First-principles data

beta1-Ni3Si, -1% strain applied along the [110] axis | DFT (r2SCAN) | mean atomic volume 10.3 Å³ per atom
In2Pt2Sr (No. 139) | DFT-PBEsol | average DOS within approximately ±0.2 eV of the Fermi level 0.503 states/eV per atom | shear modulus (VRH average) 21.91 GPa | modulus of elasticity (Hill average) 60.93 GPa | C11 108.4 GPa | C12 73.76 GPa | C13 86.85 GPa